{"compound": "amorphous SiO₂ with 4.1 OH/nm²", "system": "reaction [C4H7O2]* + HfCp(NMe2)3 → NMe2* + [C4H7O2]Hf(C5H5)(NMe2)2 (HfCp(NMe2)3 = (cyclopentadienyl)tris(dimethylamido)hafnium) at a full inhibitor layer of butanoic acid (bound by nPrCOOH + OH* → C4H7O2* + H2O; 3.4 per nm²), less one molecule per cell,, A = 1.45 nm², P = 10 Pa", "method": "transition-state theory on rev-vdW-DF2//r2SCAN+rVV10", "remark": "not checked against measurements; a higher saddle may lie on the way; an unconfirmed saddle; one patch of a glass that a learned potential made; the slab has a lower form; with estimated vibrations", "lg(k/s⁻¹) for the reaction starting from the adsorbed state, 250 °C": -8.2}